Within optPBE-vdW, Cd2MnCl6 [P-31m] is found to have a highest zone-centre vibration of the computed cell of 222.2 cm⁻¹ and a largest spin moment on one atom of 4.453 μB.

LiZn₂InO₄ [No. 121] was studied in AM05, where its volume equals 12.4 Å³/atom.